| Compound | Case | Functional | Remark | Result |
|---|---|---|---|---|
| m-zirconia | Ti incorporated on the Zr sublattice, charge -2, spin 1, about C1 symmetry, nucleus: Zr with 7 O at 1.98 to 2.32 Å, 3.93 Å from the atom with the most spin | DD-PBE0 on HSE06 geometries | hardly checked against measurements for such a metal; the isotropic part is numerically unsure by about 3 MHz; the isotropic part lacks core polarization | isotropic ⁹¹Zr HFCC 1.62 MHz |
| N–Ti pair (neutral atoms, isolated) | lowest-energy state found, classical scattering from the repulsive branch, as a function of c.m. collision energy | scalar-relativistic MP2 | not checked against measurements | cross section for momentum transfer at an energy of 100 eV 1.93 Å²; cross section for momentum transfer at an energy of 300 eV 1.15 Å²; cross section for momentum transfer at an energy of 1000 eV 0.526 Å²; cross section for momentum transfer at an energy of 3000 eV 0.211 Å² |